{"compound": "gaseous Co2(CO)8⁻", "system": "doublet, rearranged, anion of: dicobalt octacarbonyl", "method": "ωB97X-D3(BJ)", "Co-Co distance [Å]": 3.046, "shortest Co-C distance [Å]": 1.782}
{"compound": "gaseous IrF(NH2)⁺", "system": "triplet, cation of: amidofluoroiridium", "method": "r2SCAN-D4//ωB97X-D3(BJ)", "electronic energy of the quintet relative to the triplet [eV]": 0.40}
{"compound": "first transition state in the aqueous cleavage of the Si-O bond of Si(OH)3-OAl(OH)3⁻ (a cluster model of a silicate of Al) by H3PO4", "system": "3 further explicit waters, etchant at 1 mol/L, associative path; at this point: Si-O forms", "method": "ωB97M-V/SMD//B3LYP-D4", "Si-O Wiberg bond order (bond to the leaving group)": 0.79, "intrinsic atomic orbital charge on the central Si [e]": 1.89, "intrinsic atomic orbital charge on the leaving O [e]": -1.07, "Si-O Wiberg bond order (forming bond)": 0.23}
{"compound": "WSi2 (tungsten disilicide)", "space_group": "I4/mmm", "system": "C11b phase, tensile loading in the [001] direction with the other stresses relaxed, hydrostatic pressure fixed at 4 GPa, stress and strain measured from the hydrostatically loaded state", "method": "DFT-r2SCAN", "remark": "past the first instability in r2SCAN", "transverse strain (along [100], at 10% tensile strain) [%]": -1.7, "transverse strain (along [100], at 12.5% tensile strain) [%]": -2.1, "transverse strain (along [100], at 15% tensile strain) [%]": -2.5, "transverse strain (along [100], at 17.5% tensile strain) [%]": -2.8, "transverse strain (along [100], at 20% tensile strain) [%]": -3.1, "transverse strain (along [100], at 22.5% tensile strain) [%]": -3.5}
{"compound": "anatase TiO2 with 1 Gd for Ti and 1 Ta for Ti in 8 formula units", "system": "lowest arrangement found, stress-free, space group P1", "method": "r2SCAN+rVV10", "remark": "not checked against measurements", "effective coordination number of Gd": 5.8, "largest displacement of Gd from its ideal site [Å]": 0.09, "mean bond length of Ta [Å]": 1.972, "shortest bond of Ta [Å]": 1.919, "effective coordination number of Ta": 5.9, "largest displacement of Ta from its ideal site [Å]": 0.15}
{"compound": "bare Ru(0001)", "system": "reaction RuO4 → RuO3* + O* at a full inhibitor layer of 1,3-dimethylimidazol-2-ylidene (bound by IMe → C5H7N2* + ½ H2; 3.8 per nm²), less one molecule per cell,, 1.57 nm² cell, gas at 10 Pa", "method": "transition-state theory on r2SCAN+rVV10", "remark": "not checked against measurements; a structure isn't fully relaxed; from a constrained structure, not a true saddle; other bonds change too; with estimated vibrations", "log10 of the net rate per site in s⁻¹, ignoring competing reactions (150 °C)": 4.3, "log10 of the net rate per site in s⁻¹, ignoring competing reactions (250 °C)": 4.3, "log10 of the net rate per site in s⁻¹, ignoring competing reactions (350 °C)": 4.2}
{"compound": "intermetallic Ru2Al3", "space_group": "I4/mmm", "system": "randomly distributed Al vacancies, concentration 20% on the aluminum sublattice, 12.0 per 100 sites overall", "method": "DFT-PBEsol", "remark": "the lattice partly rebuilt itself on relaxing; a cell changed shape, which a film might not allow; not fully relaxed", "shortest distance from Ru to the nearest Ru [Å]": 2.27, "shortest distance from Ru to the nearest Al [Å]": 2.23, "shortest distance from Al to the nearest Al [Å]": 2.49}
{"compound": "LaF3(0001) slab", "system": "reaction La(hfac)2* + F* → La vacancy + LaF(hfac)2(g) at a top La atom (originally bonded to 9 F), 1.33 nm^2 surface supercell", "method": "r2SCAN+rVV10", "remark": "not checked against measurements; a state may be metastable", "desorption energy of the etch product [eV]": 6.06}
{"compound": "monoclinic HfO2(001) on amorphous SiO2", "system": "O atom (bonded to 1 H at 0.96 Å and 2 Hf at 2.10 to 2.15 Å; bonded to the added H; 0.5 Å into the monoclinic HfO2 from the interface) at interstitial H (charge +1; 0.4 Å into the amorphous SiO2 from the interface) in a stack", "method": "HSE06 ΔSCF", "remark": "atoms' shifts narrowly missed their lab check; one small model of the interface", "core-level O 1s binding-energy shift (relative to the same atom without the defect) [eV]": 2.78}
{"compound": "vapor-phase elimination of atomic F from ZrF4(NH3) to give ZrF3(NH3)", "method": "B2GP-PLYP-D3(BJ)//ωB97X-D3(BJ)", "remark": "not checked against measurements", "bond dissociation energy at 0 K [eV]": 6.79}
{"compound": "amorphous In-Ga-Zn-O (In:Ga:Zn = 1:3:6)", "system": "In atom (bonded to 6 O; to 5 O without the defect; 2.80 Å from the defect) at interstitial H (charge -1; as a hydroxyl; nearest metals Zn at 2.4 Å, Zn at 2.7 Å, In at 2.7 Å, In at 2.7 Å and In at 2.8 Å)", "method": "DFT-r2SCAN", "remark": "not checked against measurements; a learned potential made the glass; metals trap two of the electrons, and in HSE06 such forms are almost never as stable as charge +1; includes a lasting rearrangement of the glass; without the cell's charged background, about 0.2 eV higher per unit of positive charge; with the core hole its sign may differ", "initial-state In 1s binding-energy shift (relative to its element's mean in the defect-free film) [eV]": -0.02, "initial-state In 1s binding-energy shift (relative to the same atom without the defect) [eV]": 0.03}
{"compound": "reaction SiH2I2(g) + Si2H6(g) → SiH3SiHI2(g) + SiH4(g)", "method": "transition-state theory with Eckart tunneling on ωB97M-V//ωB97X-D3(BJ)", "remark": "not checked against measurements", "log10 of the rate constant in cm³ molecule⁻¹ s⁻¹ (100 °C, high-pressure limit)": -49.4, "log10 of the rate constant in cm³ molecule⁻¹ s⁻¹ (200 °C, high-pressure limit)": -42.1, "log10 of the rate constant in cm³ molecule⁻¹ s⁻¹ (300 °C, high-pressure limit)": -37.3, "log10 of the rate constant in cm³ molecule⁻¹ s⁻¹ (400 °C, high-pressure limit)": -33.9}